Calculated properties

When Ag₁₆ZnBe₇Ge₈S₃₂ in #82 is calculated with r2SCANh, the theoretical bandgap is 2.6 eV.